DFT results

With PBE0-D3(BJ) on r2SCAN+rVV10 geometries, we obtain for one Ne atom in amorphous MgSiO3 network (remark: not checked against measurements; a learned potential made the glass; in some cells counted from a lower form of the glass) an activation energy for permeation, from the gas phase to the top of the easiest path through the glass (median of 5 cells) of 1.72 eV and a median percolation barrier for diffusion through 5 glass cells, each measured from its deepest site of 1.50 eV.

With r2SCAN+rVV10, we obtain for the band of the Si-O stretch of OH bonded to Si (mixed with the bend of OH bonded to Si; antisymmetric Si-O stretch of OH bonded to Si; 5 modes per cell) at the reacting site before the step Si-O-H* + HfCl4 → Si-O-HfCl3* + HCl (earlier: SiCl4 binds at O-H and loses Cl as HCl, then H2O replaces the grafted group's Cl with OH, releasing HCl (three times)) on hydroxylated (101) face of α-cristobalite SiO2 with 4.9 OH nm⁻² present as single silanols (1.6 nm² surface cell) (remark: such values missed their lab check in r2SCAN+rVV10) a ν̃_harm of the band's lowest-wavenumber component of 886 1/cm, an upper end of the band's harmonic frequency range of 951 1/cm, a harmonic vibrational wavenumber for light polarised along the surface normal of 927 1/cm and an infrared absorption wavenumber (harmonic approx., in-plane field) of 913 1/cm.

With HSE, we obtain for the complex formed by Mg replacing Ti and a H interstitial defect in rutile TiO2 (space group P42/mnm, tetragonal) (charge 0, spin 1/2, about C1 symmetry, nucleus: O with 3 Ti at 1.95 to 1.97 Å, 2.73 Å from the atom with the most spin) (remark: this charge is never the stable one) an oxygen-17 hyperfine interaction tensor eigenvalue closest to zero of -2.00 MHz, a ¹⁷O principal hyperfine coupling constant (middle by magnitude) of -2.24 MHz, a ¹⁷O HFC principal value Aii (greatest in magnitude) of -17.4 MHz and a core-polarization contribution to the ¹⁷O isotropic hyperfine coupling constant of 4.15 MHz.

Calculations on a free-standing 3.08 nm thick (111) film of Rh (space group Fm-3m) (14 atomic layers, with 8 H atoms/nm² adsorbed in an ordered layer on the top face) with r²SCAN (remark: magnetic here, unlike the bulk, perhaps spuriously; functionals differ widely on its moments) yield a largest atomic moment, m_max of 0.33 μ_B, a minimum local magnetic moment (negative if antiparallel to the largest) of -0.05 μ_B and a summed site magnetic moments Σm_i per 29-atom cell of 1.41 μ_B.

Calculations on the aqueous oxidation of the Si-Ge bond of SiH-Ge at a corner of a ten-atom cage cut from silicon and capped with H, as on a (111) face, with Si elsewhere (a cluster model of SiGe) by peracetic acid (+3 explicit H2O, 1 M etchant, 1-step oxidation) with ωB97M-V/SMD//B3LYP-D4 (remark: this method missed its lab check) yield a free energy of the pre-reaction complex with respect to the isolated reactants at 25 °C of 22.4 kJ/mol, a free-energy barrier relative to infinitely separated reactants, Si-O forms, Ge-O forms, Si-Ge breaks, O-O breaks, H transfer, 25 °C of 120.3 kJ/mol and a relative Gibbs energy of the post-reaction complex (25 °C, separated reactants as zero) of -375.8 kJ/mol.

Calculations on La replacing C in 4H-SiC (4H, La substituting for C(h) in an off-center geometry, charge +2, 1 unpaired electron) with GGA-PBEsol (remark: from a small supercell, whose images affect the defect strongly) yield a shortest La–Si distance among the neighbors of La and of its initial site of 2.58 Å, a shortest La–C distance among the neighbors of La and of its initial site of 2.64 Å, a La–C distance for the 2nd nearest C atom among the neighbors of La and of its initial site of 2.65 Å, a La–Si distance for the 2nd nearest Si atom among the neighbors of La and of its initial site of 2.66 Å, a La–Si distance for the 3rd nearest Si atom among the neighbors of La and of its initial site of 2.67 Å and a La–C distance for the 3rd nearest C atom among the neighbors of La and of its initial site of 2.70 Å.

With r2SCAN+rVV10, we obtain for a C atom (in C4H12O4Ti; bonded to 3 H and O; C-O 1.42 Å) of reacted Ti(OMe)4 (turned into C4H13O5Ti (with OH from the slab, on Si)) on Si(100)-(2×1), with one OH and one H on each dimer, and every OH on the same side of the row (coverage 0.85 per nm²) (remark: the surface is metastable, as it has a lower form; other products may be lower) a length of the C–H bond of 1.09 Å and a vertical distance above the highest heavy atom of the adsorbate-free surface of 2.2 Å.

Calculations on Y on La's site next to a vacancy of O in hexagonal La2O3 (space group P-3m1) (charge -2, on the O site with 6 La at 2.73 Å, atom: Y with 5 O at 2.22 to 2.53 Å, part of the defect) with r2SCAN ΔSCF (remark: such values missed their lab check, which had only other elements) yield an initial-state component of the Y 3d XPS chemical shift, referenced to yttrium substituting for lanthanum in the 0 charge state of -0.57 eV.

With HISS, we obtain for an O vacancy near the interface of amorphous SiO2 on monolayer MoS2 (5.1 Å into the amorphous SiO2 from interface 1, at a site bonded to 2 Si, Fermi level at the VBM of monolayer MoS2, against O2 molecules) (remark: one site in one model; not checked against measurements) a formation energy (q = +1) of 5.72 eV and a formation energy (q = 0) of 5.33 eV.

With r2SCAN on r2SCAN+rVV10 geometries, we obtain for a free-standing (001) slab of monoclinic (P21/c) Hf0.5Zr0.5O2 with 6 cation layers (layer-ordered Hf/Zr, (2×1) surface cell, no adsorbates, 1 Sr on Hf sites with 1 O vacancy per 53 Å² cell, dopants in the first cation layer on the face with the lower pre-doping vacuum level) (remark: not checked against measurements; includes a lasting rearrangement of the host) an E_sol (from rock-salt SrO, releasing m-HfO2) of -1.248 eV per Sr and a doping-induced change in the work function difference between faces (initially higher vacuum-level face minus initially lower) of 1.30 eV.

Calculations on a free-standing (101) film of 6 cation layers cut from anatase (I41/amd) TiO2 (2×1 cell, bare, doped with 2 Sm for Ti and 1 O vacancy per 39 Å² cell, dopants in the middle layers) with r2SCAN+rVV10 (remark: not checked against measurements) yield a mean effective coordination number (ECoN) of Sm of 5.55, an average bond length around samarium of 2.311 Å, an average q_Bader(Sm) of 2.18 e, a minimum distance between samarium atoms of 3.60 Å, a separation of the closest Sm–V_O pair of 0.84 Å and a mean Δ(bond vector) far from dopants of 0.06 Å.

Calculations on the gas-phase dissociation Cu(nacnac)(SMe2)⁺ → Cu(nacnac)⁺ + Me2S (nacnac: N,N'-dimethyl-2,4-pentanediiminato) with ωB97M-V//ωB97X-D3(BJ) (remark: not checked against measurements) yield a dissociation energy (T = 0 K) of 1.52 eV.

With r²SCAN, we obtain for (O2)_i in amorphous In–Ga–Zn–O (In:Ga:Zn = 1:1:2) (at a site beside a void where it rests at charge 0 as a triplet O2 molecule, with O bonded to Zn at 2.38 Å, Zn at 2.41 Å, and O bonded to no metal) (remark: a learned potential made the glass; not checked against measurements, and a related check on crystals missed; one site in one model) a transition level ε(2-/0) measured down from the CBM of 0.42 eV, a transition level ε(-/0) measured down from the CBM of 0.34 eV and a transition level ε(2-/-) measured down from the CBM of 0.50 eV.

Calculations on extra Ga atom at an interstitial site near the amorphous HfO2/amorphous InGaZn4O7 interface (1.0 Å into the amorphous InGaZn4O7 from interface 2, bonded to 5 O at charge +3) with TASK (remark: one site in one model; shallow levels aren't counted; includes a wider rearrangement of the stack; the defect moves or rebonds away from this site) yield a stable charge state q for any EF in the a-InGaZn4O7 gap of 3 e.

Calculations on the SiH2Cl–H bond-breaking step SiH3Cl* → SiH2Cl* + H* on Si-terminated CoSi2(111) with 3.6 CO nm⁻² preadsorbed (supercell area of 1.12 nm²) with rev-vdW-DF2 (remark: DFT didn't follow the whole path) yield a dTS(Si-H), breaking bond of 1.73 Å, an abs(ν_imag) at the TS, rigid slab of 531 1/cm, a net atomic Bader charges summed over the adsorbate in the transition state of -0.23 e and a ZPE difference between transition state and initial state of -0.07 eV.

Calculations on an O atom (neighbours Ga at 1.85 Å (which has 4 O), Ga at 1.91 Å (5 O), Ga at 2.10 Å (5 O); 2.45 Å from the defect) at interstitial H (charge -1; as H on metal; nearest metals Ga at 1.5 Å, Ga at 2.6 Å, Ga at 2.7 Å, In at 2.8 Å and Ga at 3.1 Å) in In-Ga-O in the amorphous phase (In:Ga at. ratio 1:5) with LAK ΔSCF on r2SCAN geometries (remark: not checked against measurements; a learned potential made the glass; usually not the lowest form at this charge; includes a lasting rearrangement of the glass; without the cell's charged background, about 0.2 eV higher per unit of positive charge) yield a XPS chemical shift ΔEb of the O 1s level relative to its mean in the defect-free film of -0.66 eV.

With HSE06 on r2SCAN+rVV10 geometries, we obtain for antipolar orthorhombic (Pbca) ZrO2 with Al on 12.5% of the cation sites and compensating vacancies on 3.12% of the O sites, with the dopants clustered on neighbouring sites (fully relaxed Zr28Al4O62 supercell) (remark: not checked against measurements) a shift of the highest occupied level from its position in the polar Pca2_1 phase, using anion alignment of -0.09 eV and an E_CBM − E_CBM(polar Pca21 phase), aligned at the anions of 0.01 eV.

Calculations on a single Ti adatom at a B step (with a triangular microfacet) of Au(111) with transition-state theory on r2SCAN+rVV10 (remark: this method missed its lab check on barriers; a lower site may have been missed; the adatom is metastable, as it's lower once it enters or rearranges the surface) yield a Γ_hop per path on the terrace at 25 °C of 1.2e+10 s⁻¹, a Γ_hop per path on the terrace at 100 °C of 3.8e+10 s⁻¹ and a Γ_hop per path on the terrace at 250 °C of 1.3e+11 s⁻¹.

Calculations on the reaction Ru(C2H5)Cp(CO)2* → Ru(C2H5)Cp(CO)* + CO* on Ru(0001) precovered with 7.5 CO per nm² (supercell area of 1.59 nm²) with harmonic transition-state theory on r2SCAN+rVV10//rev-vdW-DF2 (remark: the same calculation in rev-vdW-DF2 missed its lab check on clean surfaces' barriers; may be too fast, as any rise to the separated fragments isn't counted) yield a log10 of the forward rate constant in s⁻¹ at 200 °C of 9.8, a log10 of the forward rate constant in s⁻¹ at 300 °C of 10.4, a log10 of the forward rate constant in s⁻¹ at 400 °C of 10.8 and a common logarithm of the reaction probability per surface collision from the gas phase at 300 °C, layer blocking not included of 0.0.

Calculations on an O atom (bonded to 2 Si at 1.62 to 1.64 Å with an angle of 132°; 3.1 Å from the defect's centre; 2.9 Å into the amorphous SiO2 from the interface) at an O vacancy (charge 0; 0.2 Å into the Si0.5Ge0.5 from the interface) in a stack of SiO2 on Si0.5Ge0.5(001) strained to Si with PBEsol ΔSCF on HSE06 geometries (remark: atoms' shifts narrowly missed their lab check; one small model of the interface; the alloy is an ordered stand-in) yield a ΔBE(O 1s) vs. the interior mean of defect-free amorphous SiO2 of -0.16 eV, an initial-state (IS) core-level shift ΔEIS of O 1s, with the mean binding energy inside the defect-free amorphous SiO2 taken as zero of 0.08 eV and a ΔBE(O 1s), final-state component, w.r.t. avg. BE inside defect-free a-SiO2 of -0.24 eV.

Calculations on decomposition of Si2H6* to SiH3SiH2* + H* on Ru/Si-terminated RuSi(110) in the CsCl structure type, preloaded with 7.2 Cl/nm² (supercell area of 0.97 nm²) with harmonic transition-state theory on RPBE//rev-vdW-DF2 (remark: the surface itself rearranges; an adsorbate has partly split; the layer rearranges into a higher form than its reference, and a lower one may exist) yield a log10 kb (s⁻¹ per site, unit coverages) at 300 °C of 9.7.

Calculations on fluorinated MgO(111), with 13.1 bridging F per nm², after adsorbing 8.7 HF per nm² (0.92 nm² cell) with r2SCAN+rVV10 (remark: a rebuilt layer, which a real surface needn't reach) yield an average Bader partial charge on added F with 4-fold Mg coordination and at least one bonded Mg more than 0.6 Å above it of -0.93 e and an average F-Mg bond length for added F bonded to 4 Mg (at least one of them more than 0.6 Å above the F) of 2.088 Å.

Calculations on the reaction Si2Cl6* → SiCl2SiCl3* + Cl* on Si-terminated tetragonal MoSi2(112) precovered with 8.1 CO per nm² (supercell area of 1.24 nm²) with optB88-vdW//rev-vdW-DF2 (remark: the same calculation in rev-vdW-DF2 missed its lab check on clean surfaces' barriers; the layer has a lower arrangement that the search missed; the surface itself rearranges; the layer rearranges into a lower form than its reference; may include a further rebuilding of the surface; only an estimate, as no saddle converged) yield a transition-state level on the energy profile, with the gas-phase reactant as zero of 0.89 eV.

With r2SCAN molecular dynamics, we obtain for the recoil ejection of AlBr from the surface of initially clean Al(111) surface with Br at a coverage of 4.8 × 10¹⁴ cm⁻² (recoil of 3.276 eV along the outward normal given to the entire AlBr group with the ligands it shares with neighbours, 7 Al–Al and 1 Br–Al surface bonds, Al 3.38 Å beneath the top atom, cell area 0.83 nm², 0 K, one trajectory) a force on the AlBr group directed back towards the surface at 249.22 fs of 0.21 eV/Å, a force on the AlBr group directed back towards the surface at 331.03 fs of 0.10 eV/Å and a force on the AlBr group directed back towards the surface at 416.74 fs of 0.06 eV/Å.

Calculations on the gas-phase dissociative electron attachment e⁻ + SeMe(NiPr2) → SeMe⁻ + NiPr2 with r2SCAN-D4//ωB97X-D3(BJ) (remark: not checked against measurements) yield a thermochemical reaction threshold ΔE(0 K) of 0.08 eV.

Calculations on an O atom (neighbours Ga at 1.86 Å (which has 4 O), In at 2.07 Å (6 O), In at 2.09 Å (6 O); 2.92 Å from the defect) at an O vacancy (charge +2; the missing O was bonded to 4 In; nearest metals In at 2.5 Å, In at 2.6 Å, In at 2.7 Å, In at 2.8 Å and Ga at 2.9 Å) in In-Ga-O in the amorphous phase (In:Ga at. ratio 3:1) with r2SCAN with a full core hole (remark: such values missed their lab check; a learned potential made the glass) yield a defect-induced shift of the same atom's O K-edge onset of -0.54 eV and an O K-edge absorption centroid shift relative to the same atom without the defect of 0.50 eV.

Calculations on the band of the symmetric N-C stretch of CH3 bonded to N (one mode per cell) at the reacting site after the step N-H* + Mo(NtBu)2(NMe2)2 → N-Mo(NtBu)2(NMe2)* + HNMe2 on β-Si3N4(0001) with 6.0 NH2 and 6.0 NH per nm² (1.5 nm² cell) with GGA-PBEsol (remark: not checked against measurements; the product may have lower forms; rough, from few k-points) yield a sum of the two in-plane components of the infrared intensity per cell of 140 km/mol.

Calculations on B replacing Sn in SnZn2O4 (space group P4122, tetragonal) (Δμi = 0 for all elements, relative to the elemental phases) with r2SCAN with HSE06 band edges (remark: not checked against measurements) yield a formation energy with the Fermi level at midgap of 1.22 eV and a thermodynamically stable charge state at EF = E_VBM + Eg/2 of -1 e.

Calculations on a Zr atom (bonded to 7 O at 2.08 to 2.23 Å; 2.2 Å from the defect's centre; 4.0 Å into the amorphous ZrO2 from the interface) at an O vacancy (charge +2; 4.1 Å into the amorphous ZrO2 from the interface) in a stack of amorphous ZrO2 on amorphous Al2O3 with HSE06 ΔSCF (remark: atoms' shifts narrowly missed their lab check; one small model of the interface; includes a wider rearrangement of the stack) yield a ΔBE(Zr 3d) vs. the interior mean of defect-free amorphous ZrO2 of 0.48 eV.

With HSE06 on r2SCAN geometries, we obtain for an O atom (neighbours Ga at 1.86 Å (which has 4 O), Ga at 1.87 Å (3 O), Ga at 1.94 Å (4 O); 3.0 Å from the defect) at an O vacancy with two H 3.0 Å away (charge +1; as H2; the missing O was bonded to 1 Ga and 2 Zn; the metals nearest to the vacant site are Ga at 1.8 Å, Zn at 2.6 Å, Zn at 2.8 Å, In at 3.1 Å and Ga at 3.7 Å) in low-density non-crystalline InGaZnO4 (mass density 4.75 g/cm³) (remark: not checked against measurements; a learned potential made the glass; the structure isn't a minimum in HSE06; this form is never the stable one in HSE06) a ¹⁷O Fermi contact term of -44.7 MHz, a ¹⁷O HFC tensor principal value of least magnitude of -33.3 MHz, an intermediate-magnitude ¹⁷O A-tensor principal component of -33.7 MHz and a largest-magnitude principal component of the oxygen-17 hyperfine interaction of -67.3 MHz.

Calculations on the reaction Se-Se + HBr → Se-Br + H-Se of one molecule with one Se-Se bond in amorphous GeSe2 (lowest found in a search over such bonds) with PBE0-D3(BJ) on r2SCAN+rVV10 geometries (remark: the same calculation in r2SCAN+rVV10 missed its lab check on reaction energies; a learned potential made the glass) yield a ΔEr with respect to the isolated gas molecule and the empty glass host (exothermic if < 0) of -0.19 eV.

Calculations on cubic zinc-blende GaN with 8.33% of the cations substituted by Sr and 8.33% by Hf (zero stress, one Ga40Sr4Hf4N48 special quasirandom structure (SQS)) with GGA-PBEsol (remark: not checked against measurements) yield a ΔE relative to wurtzite of 25.9 meV per formula unit.